Relaxed structures from a DFT study of interstitial H near the interface of HfO2/SiO2 on Si0.75Ge0.25(001) strained to Si

They can include metastable forms and reference structures, such as a clean host or a free molecule. Learned potentials proposed many of the starting structures, and made any amorphous part.

A periodic cell (Ge44H9Hf66O260Si200, charge +1), relaxed in HSE06:
579
Lattice="10.8885 10.8885 0 -10.8885 10.8885 0 1.0626 -0.3853 38.1647" pbc="T T T"
O -8.04 13.64 0.105
O 2.849 13.64 0.104
O -2.566 8.124 0.156
Si -1.407 9.261 0.211
Si -6.841 14.739 0.234
Si 4.048 14.739 0.233
O -2.566 19.012 0.156
Si -1.407 20.15 0.211
Si 1.599 1.737 0.334
Si 2.003 7.055 0.295
Si -6.815 9.383 0.287
Si 4.074 9.383 0.287
Si 1.599 12.626 0.335
Si 2.003 17.943 0.295
Si -3.678 6.975 0.409
Si -3.678 17.864 0.41
Si -1.749 3.556 0.5
Si -3.39 12.679 0.502
Si 7.498 12.679 0.5
Si -1.749 14.444 0.501
Si 0.252 8.132 1.508
Si 0.252 19.02 1.508
Si 3.065 5.495 1.642
Ge -5.297 8.174 1.638
Ge 5.592 8.175 1.638
Ge -8.059 10.936 1.551
Si -2.377 10.927 1.644
Ge 2.83 10.936 1.551
Si 8.511 10.927 1.643
Si -5.21 13.655 1.623
Si 5.678 13.654 1.62
Si 3.065 16.383 1.641
Ge -2.581 5.377 1.74
Ge -2.581 16.266 1.741
Ge 0.066 2.746 1.77
Ge 0.067 13.635 1.77
Si -6.59 12.25 2.939
Si 4.3 12.25 2.938
Ge 1.553 4.205 2.999
Si -1.07 6.775 2.956
Si -9.368 9.515 2.974
Si 1.521 9.516 2.974
Ge -3.871 9.604 2.977
Ge 7.017 9.606 2.977
Ge 1.554 15.093 3
Si -1.07 17.664 2.956
Si -3.974 4.084 3.137
Si -6.553 6.793 3.108
Si 4.335 6.794 3.108
Si -3.973 14.975 3.14
Si -1.121 1.281 3.175
Si -1.12 12.17 3.176
Ge -2.48 8.142 4.342
Ge -2.48 19.033 4.342
Si -2.542 2.705 4.423
Si 0.197 5.496 4.439
Si -7.977 8.191 4.367
Si 2.913 8.192 4.368
Si -5.278 10.921 4.378
Si 5.612 10.923 4.378
Ge -7.956 13.612 4.352
Si -2.541 13.594 4.423
Ge 2.935 13.612 4.352
Si 0.198 16.386 4.438
Si -5.24 5.462 4.513
Si -10.629 10.833 4.471
Si 0.261 10.834 4.471
Si -5.24 16.354 4.516
Si 1.566 6.845 5.747
Si -3.911 12.246 5.746
Si 6.977 12.249 5.748
Si 1.566 17.734 5.748
Si -1.157 4.084 5.776
Si 4.257 4.095 5.777
Si -3.844 6.814 5.815
Si 7.043 6.821 5.818
Si -6.604 9.536 5.764
Si -1.143 9.505 5.766
Si 4.284 9.54 5.765
Si -9.3 12.245 5.798
Si 1.592 12.246 5.799
Si -1.155 14.973 5.776
Si 4.259 14.983 5.779
Si -1.145 20.395 5.768
Ge -2.531 10.877 7.124
Ge 8.359 10.882 7.127
Ge -5.279 13.594 7.136
Ge 5.614 13.6 7.141
Si 0.208 2.72 7.153
Si -2.481 5.458 7.169
Ge 2.903 5.469 7.152
Ge 0.183 8.137 7.167
Si -5.232 8.176 7.152
Si 5.66 8.188 7.158
Si -7.927 10.918 7.161
Si 2.967 10.921 7.165
Si 0.213 13.611 7.152
Si -2.479 16.351 7.166
Ge 2.905 16.36 7.153
Ge 0.183 19.028 7.168
Si -1.151 1.357 8.517
Ge -3.891 4.11 8.541
Si 1.539 4.094 8.537
Si -6.569 6.805 8.533
Si 4.317 6.81 8.527
Si -3.876 9.51 8.539
Ge -9.321 9.559 8.542
Ge 1.568 9.559 8.538
Si -1.144 12.241 8.507
Ge -3.892 14.996 8.529
Si 1.543 14.983 8.539
Si -1.163 6.784 8.591
Si 7.008 9.531 8.551
Si -6.596 12.244 8.575
Si 4.294 12.252 8.579
Si -1.165 17.677 8.592
Si 2.938 2.776 9.886
Si 0.206 5.431 9.944
Si -5.26 5.46 9.94
Si 5.626 5.457 9.926
Ge -7.924 8.16 9.947
Si -2.529 8.166 9.933
Ge 2.967 8.163 9.947
Si 8.363 8.183 9.931
Si -5.205 10.876 9.903
Si 0.146 10.88 9.905
Si 5.696 10.913 9.928
Si 11.033 10.882 9.908
Ge -2.528 13.569 9.929
Ge 8.362 13.574 9.946
Si 2.949 13.676 9.893
Si 0.211 16.328 9.942
Si 1.55 1.385 11.127
Si 1.553 12.276 11.116
Si -1.186 4.102 11.281
Si 4.303 4.101 11.33
Si -3.907 6.819 11.276
Si 1.562 6.794 11.316
Si 6.967 6.834 11.254
Si -6.514 9.54 11.281
Si -1.191 9.524 11.338
Si 9.694 9.535 11.35
Si 4.369 9.561 11.271
Si -3.871 12.171 11.346
Si -1.179 14.977 11.263
Si 1.564 17.682 11.324
Si 7.003 12.222 11.397
Si 4.307 14.993 11.351
Ge 0.167 2.644 12.542
Ge -7.932 10.978 12.498
Ge 2.959 10.994 12.501
Ge 0.177 13.535 12.539
Ge -2.53 16.405 12.646
Ge -2.562 5.463 12.682
Si 2.959 5.497 12.693
Ge -5.206 8.173 12.746
Si 0.203 8.159 12.674
Ge 5.698 8.206 12.733
Si -5.259 13.53 12.678
Si 2.981 16.416 12.701
Si 0.213 19.062 12.676
Si -2.555 10.828 12.791
Si 8.346 10.859 12.801
Si 5.662 13.617 12.758
Ge 1.553 4.057 13.893
Si -9.244 9.586 13.874
Si 1.639 9.585 13.851
Si -3.733 14.785 13.93
Ge 1.572 14.949 13.875
Si -1.092 12.15 14.037
Si -1.156 6.834 14.067
Si 4.165 6.979 14.124
Si -6.605 12.196 14.077
Si 4.287 12.222 14.068
Si 9.772 12.2 14.072
Si -1.129 17.726 14.082
Si 6.98 14.986 14.153
Si 4.233 17.793 14.189
Ge -3.856 9.497 14.347
Ge 7.037 9.518 14.349
H -4.792 15.45 14.967
Si 2.647 2.497 15.238
Si 0.012 5.202 15.229
Si 2.635 13.378 15.236
Si 0.032 16.071 15.226
Si 0.554 0.173 15.299
Si -2.191 2.959 15.32
Si 0.56 11.037 15.295
Si -2.115 13.772 15.328
Si -7.637 8.76 15.353
Si 3.239 8.813 15.355
Si -5.83 10.4 15.394
Si 5.061 10.43 15.393
Si -5.051 5.746 15.452
Si 5.651 6.016 15.603
Si -2.637 7.81 15.629
Si 8.261 7.823 15.62
O 1.579 1.369 15.734
O 1.562 12.248 15.724
O -1.085 4.091 15.783
O 7.085 6.683 15.835
O -1.075 14.957 15.774
O -3.825 6.731 15.888
H 0.779 5.812 16.334
H 0.779 16.681 16.342
O 3.076 3.299 16.584
O 3.037 14.179 16.582
O 0.302 10.23 16.697
O -2.746 13.072 16.653
O 8.152 13.082 16.654
O 0.307 21.133 16.701
O 2.478 8.661 16.823
H -5.586 10.84 16.797
H 5.304 10.845 16.803
O 2.471 19.535 16.821
O 5.116 16.273 16.865
O 5.023 5.6 17.01
O -1.981 8.056 17.114
O -2.022 18.937 17.126
Si 1.271 9.36 17.687
Si 1.274 20.249 17.679
O -4.435 14.521 17.915
Si 2.579 3.36 18.126
Si -3.075 13.647 18.137
Si 2.572 14.264 18.128
O 6.461 14.423 18.059
O 1.064 3.969 18.228
O -0.847 5.899 18.161
Si 7.849 13.595 18.16
O 1.048 14.861 18.234
O -0.854 16.802 18.156
Si 5.286 4.675 18.323
Si 5.305 15.528 18.279
Si -1.098 7.486 18.36
O 0.335 8.236 18.366
Si -1.111 18.385 18.369
O 0.315 19.14 18.356
O -1.671 3.462 18.632
O -1.7 14.384 18.61
O -8.232 12.77 18.734
O 2.655 12.788 18.748
O 3.817 4.187 18.807
Si -0.393 4.476 18.811
O -8.934 10.252 18.841
O 1.947 10.267 18.837
O 3.812 15.101 18.782
Si -0.405 15.379 18.808
O 7.452 12.375 19.115
O -3.534 12.487 19.137
O -4.955 5.568 19.444
O 5.951 5.539 19.501
Si -8.839 11.632 19.692
Si 2.047 11.644 19.694
O -1.88 7.738 19.78
O -1.881 18.633 19.794
O 0.547 1.252 20.051
O -4.253 10.118 20.123
O 6.649 10.067 20.138
O 0.548 12.153 20.06
O -0.178 4.707 20.378
Si 7.516 11.428 20.411
Si -3.404 11.487 20.4
O -0.201 15.605 20.376
O -1.803 11.211 20.547
O 9.11 11.141 20.606
Si -4.517 5.197 20.963
O -7.974 11.468 21.034
O 2.913 11.463 21.034
Si -4.513 16.065 21.024
Si -0.517 1.025 21.221
O -3.077 4.541 21.239
Si -0.535 11.933 21.213
O -3.077 15.405 21.279
Si -1.699 7.987 21.377
Hf -4.9 8.819 21.448
Si -1.703 18.878 21.394
Hf 5.983 8.802 21.479
O -5.628 15.042 21.63
O 5.267 15.06 21.596
O -4.521 6.672 21.655
O 6.369 6.66 21.69
O -0.532 8.946 21.739
O 3.237 5.763 21.836
O -3.841 12.122 21.806
O 7.053 12.092 21.797
O 3.239 16.655 21.829
O -0.533 19.83 21.767
Hf -1.191 4.461 21.994
O -6.738 8.235 22.034
O 4.136 8.23 22.026
Hf -1.183 15.358 22.01
O -0.871 2.411 22.058
O -0.871 13.314 22.063
O -1.582 6.578 22.226
O -3.044 8.571 22.182
O 7.844 8.566 22.21
O -1.59 17.466 22.235
O 2.832 3.153 22.345
O 1.542 7.707 22.311
O 2.849 14.04 22.335
O 1.555 18.603 22.307
Si 3.865 4.374 22.376
Si 3.877 15.267 22.359
O 0.135 0.275 22.501
Si 3.003 7.196 22.534
O 0.084 11.161 22.497
Si 3.014 18.086 22.53
O -5.48 10.266 22.739
O 5.388 10.269 22.745
Hf 3.132 11.927 22.947
Hf -7.766 11.928 22.952
O 0.374 4.808 23.311
Hf 0.679 9.239 23.284
O 0.384 15.705 23.316
Hf 0.691 20.123 23.293
O -8.303 9.961 23.446
O 2.571 9.964 23.442
Hf -3.325 6.642 23.482
Hf -3.317 17.539 23.512
Hf -4.323 11.746 23.696
Hf 6.568 11.74 23.694
O -6.012 12.834 23.744
O 4.885 12.834 23.743
O 1.567 1.819 23.887
O 1.564 12.706 23.865
O 3.819 4.611 24.025
O -4.429 5.017 23.983
O 3.828 15.499 24.011
O -4.428 15.91 23.991
Hf -0.467 1.541 24.12
O -2.047 4.868 24.1
Hf -0.47 12.431 24.12
O -2.042 15.762 24.119
O 3.338 7.224 24.204
O -5.016 7.614 24.208
O 5.867 7.623 24.213
O -2.497 12.879 24.168
O 8.392 12.877 24.162
O 3.345 18.108 24.202
Hf 1.823 3.832 24.347
Hf -6.451 9.198 24.289
Hf 4.424 9.205 24.299
Hf 1.835 14.717 24.338
O 0.558 7.833 24.816
O 0.57 18.715 24.821
Hf -0.479 6.038 24.889
O -2.174 7.443 24.94
O -0.256 10.611 24.898
O 10.627 10.609 24.899
Hf -0.469 16.922 24.907
O -2.161 18.338 24.959
O -4.682 10.161 25.058
O 6.208 10.159 25.058
Hf 5.029 5.926 25.157
O -7.191 11.226 25.226
O 3.699 11.22 25.222
Hf -3.405 14.503 25.182
Hf 7.486 14.501 25.177
Hf 5.033 16.811 25.151
O 0.1 3.066 25.424
O 0.109 13.957 25.419
O 1.359 5.489 25.617
O 1.371 16.371 25.623
O -4.328 12.572 25.694
O 6.567 12.568 25.694
Hf -6.365 13.082 25.878
Hf 4.531 13.079 25.875
O 2.704 13.89 26.047
O 2.698 3.007 26.058
O -5.318 14.903 26.093
O 5.573 14.898 26.087
Hf 2.139 7.319 26.172
O -7.188 8.777 26.185
O 3.695 8.777 26.193
Hf 2.151 18.206 26.174
O -4.199 6.265 26.489
O 6.691 6.268 26.49
O 3.739 6.032 26.67
O -2.292 9.767 26.681
O 8.598 9.767 26.69
O 3.748 16.918 26.67
O -1.115 5.997 26.764
O -1.108 16.883 26.779
Hf -2.599 7.58 26.943
Hf -4.077 10.64 26.922
Hf 6.814 10.641 26.922
O 1.446 0.771 27.018
Hf 8.292 7.583 26.958
O 1.268 9.12 27.034
Hf -0.374 10.426 26.952
Hf 10.518 10.426 26.954
O 1.446 11.661 27.018
O 1.271 20.006 27.034
O -2.914 3.752 27.071
Hf -7.88 10.47 27.073
Hf 3.006 10.471 27.077
O -2.914 14.642 27.075
O -0.969 1.454 27.205
O -0.97 12.345 27.2
Hf 0.925 2.708 27.327
Hf 0.926 13.599 27.322
O -6.206 11.781 27.509
O 4.684 11.778 27.507
O -4.392 8.816 27.723
O 6.497 8.816 27.725
Hf -4.387 4.916 28.059
Hf -4.388 15.805 28.062
O 1.927 6.898 28.228
O -0.925 7.931 28.181
O 1.936 17.788 28.229
O -0.924 18.82 28.191
O -3.636 12.024 28.345
O 7.251 12.024 28.346
O -0.514 3.912 28.362
O -0.512 14.798 28.366
O 2.232 3.783 28.482
Hf -2.025 13.383 28.542
Hf 8.862 13.384 28.541
O 2.235 14.668 28.477
O -5.989 14.56 28.626
O 4.901 14.559 28.621
Hf 3.364 5.468 28.653
O -2.874 6.172 28.706
Hf 3.369 16.353 28.652
O -2.875 17.06 28.712
Hf -0.943 5.855 28.908
Hf -0.942 16.74 28.916
O -5.68 6.389 29.008
O 5.206 6.391 29.006
O -8.126 9.714 29.034
O 2.759 9.715 29.035
O -0.278 10.326 29.03
O 10.616 10.324 29.032
Hf 0.819 8.508 29.138
Hf 0.825 19.394 29.139
Hf -5.3 12.766 29.365
Hf 5.588 12.767 29.365
O 0.914 1.865 29.518
O 0.912 12.752 29.519
Hf -5.125 8.326 29.554
Hf 5.761 8.328 29.555
O -3.599 14.35 29.571
O 7.289 14.351 29.57
O -5.491 10.476 29.807
O 5.395 10.476 29.807
O -7.164 12.391 30.059
O 3.723 12.39 30.057
O 0.165 6.933 30.273
O 0.173 17.818 30.275
Hf 2.35 2.965 30.363
O -1.631 12.754 30.43
O 9.259 12.754 30.428
Hf 2.349 13.852 30.361
O 2.888 5.1 30.537
O -3.514 8.209 30.538
O 7.373 8.209 30.537
O 2.888 15.985 30.535
Hf -7.285 10.36 30.682
Hf 3.602 10.36 30.683
Hf -0.004 11.369 30.744
Hf 10.886 11.369 30.744
O -1.353 4.641 30.916
O -1.352 15.53 30.918
O 0.892 9.352 31.045
O 0.895 20.24 31.046
O -6.482 8.475 31.057
O 4.405 8.475 31.057
O -5.039 13.375 31.406
O 5.849 13.375 31.405
Hf -2.967 14.12 31.561
Hf 7.923 14.121 31.56
O 1.941 0.839 31.76
O 1.059 3.679 31.822
O 1.941 11.727 31.76
O 1.058 14.567 31.823
Si -0.31 4.486 32.128
Si -3.179 8.402 32.103
Si 7.71 8.402 32.102
Si -0.31 15.374 32.13
O 3.506 3.38 32.221
O -3.82 4.914 32.246
O 3.505 14.267 32.221
O -3.82 15.803 32.246
Hf 0.266 7.856 32.302
Hf 0.268 18.744 32.302
O 2.393 7.206 32.422
O -1.722 7.84 32.364
O -1.014 10.979 32.438
O 9.875 10.979 32.437
O 2.394 18.093 32.421
O -1.72 18.728 32.36
O -3.427 9.945 32.483
O 7.462 9.946 32.482
Hf 2.511 5.179 32.616
Hf 2.513 16.067 32.615
Si -6.064 13.479 32.673
Si 4.824 13.478 32.672
O 0.348 5.802 32.775
O -3.079 12.588 32.799
O 7.811 12.588 32.797
O 0.349 16.69 32.777
O -4.386 7.583 32.917
O 6.505 7.583 32.917
O -7.678 9.832 32.859
O 3.209 9.832 32.86
O -6.643 12 33.04
O 4.246 12 33.039
O 4.729 5.946 33.105
Hf -6.835 7.945 33.122
Hf 4.052 7.945 33.123
Si -2.482 11.128 33.087
Si 8.408 11.128 33.086
Si -8.15 11.353 33.148
Si 2.738 11.354 33.149
O 4.729 16.833 33.103
O -1.117 3.574 33.237
O -1.117 14.462 33.239
Si -4.512 5.934 33.251
Si 6.377 5.934 33.252
O -5.465 14.189 34.012
O 5.424 14.188 34.011
O 0.297 8.702 34.098
O 0.297 19.591 34.098
O 1.916 0.774 34.464
O 1.916 11.663 34.464
O 2.438 5.19 34.577
O 2.439 16.077 34.577
O -3.703 5.835 34.664
O -2.626 10.941 34.71
O 8.263 10.941 34.708
O -3.703 16.724 34.664
Si -0.906 3.417 34.894
Si -0.906 14.306 34.896
O 3.417 7.599 34.98
O 3.418 18.486 34.979
O 0.62 2.871 35.24
O 0.62 13.76 35.242
O -1.263 4.891 35.439
O -1.626 7.446 35.413
O -2.09 13.37 35.433
O 8.799 13.37 35.431
O -1.263 15.779 35.44
O -1.625 18.335 35.412
O 3.484 2.517 35.498
Si -0.131 8.12 35.528
O 3.485 13.405 35.498
Si -5.78 13.662 35.536
Si 5.108 13.662 35.536
Si -0.131 19.008 35.528
Si 1.953 1.941 35.595
Si -2.403 6.044 35.623
Si 2.442 6.437 35.598
Si 1.953 12.83 35.596
Si -2.403 16.933 35.624
Si 2.443 17.325 35.597
Si -3.083 12.112 35.719
Si 7.805 12.112 35.717
O -4.693 12.441 35.666
O 6.196 12.441 35.665
O 0.938 6.967 35.888
O 0.939 17.855 35.887
O -0.076 9.188 36.784
O -5.449 14.649 36.796
O 5.44 14.649 36.795
O -0.075 20.076 36.783
O 1.866 1.241 37.053
O 2.845 5.861 37.068
O -3.022 5.976 37.122
O 1.866 12.13 37.053
O 2.846 16.749 37.068
O -3.022 16.865 37.123
H -5.102 9.573 37.247
H 5.786 9.573 37.246
O -2.779 11.65 37.228
O 8.11 11.649 37.225
H -0.19 3.612 37.349
H -0.191 14.501 37.351
O -6.866 7.902 37.986
O 4.023 7.902 37.985
